{"formula": "monoclinic SnSrP", "sg": "P2_1/m", "xc": "PBEsol", "lattice constant a [Å]": 4.150, "lattice constant b [Å]": 4.122, "lattice constant c [Å]": 9.748, "density [g/cm³]": 4.837, "mean distance to the nearest neighbour [Å]": 2.792, "mean distance from P to its 2 nearest neighbours [Å]": 2.320}